Simulation summary

Calculations on Y2ZnBi4 in P-4m2 with r2SCAN+rVV10 yield an average atomic basin volume of yttrium from Bader analysis of 17.8 Å3, an average atomic basin volume of zinc from Bader analysis of 18.6 Å3 and an average atomic basin volume of bismuth from Bader analysis of 35.5 Å3.
With r2SCAN+U, we obtain for Ni3OF5 in P1 an average atomic basin volume of nickel from Bader analysis of 8.6 Å3, an average atomic basin volume of oxygen from Bader analysis of 12.4 Å3 and an average atomic basin volume of fluorine from Bader analysis of 12.2 Å3.
With r2SCAN+U, we obtain for CoAuF5 in C2/c an average atomic basin volume of cobalt from Bader analysis of 9.0 Å3, an average atomic basin volume of gold from Bader analysis of 18.1 Å3 and an average atomic basin volume of fluorine from Bader analysis of 14.2 Å3.
Calculations on K2NaLiTe2 in Ibam with r2SCAN+rVV10 yield an average atomic basin volume of potassium from Bader analysis of 24.3 Å3, an average atomic basin volume of sodium from Bader analysis of 10.2 Å3, an average atomic basin volume of lithium from Bader analysis of 4.2 Å3 and an average atomic basin volume of tellurium from Bader analysis of 64.0 Å3.